First-principles data

| crystal | symmetry | system | functional | remark | result |
|---|---|---|---|---|---|
| δ-HfN | - | (001) slab, 9.1 Å thick | RPBE | doubtful: it includes the strain energy of another functional's geometry | specific surface energy 1.44 J/m² |
| trigonal GaBSb$_{2}$ | P3m1 | (11-20) slab, 4.0 Å thick | DFT-PBEsol | - | E$_{vac}$ − E$_{CBM}$ 4.23 eV |